DFT results

Calculations on YMn₄Si₂ in Cmmm with LDA yield an electronic density of states near the Fermi level (within about 0.4 eV) of 0.673 states/eV per atom.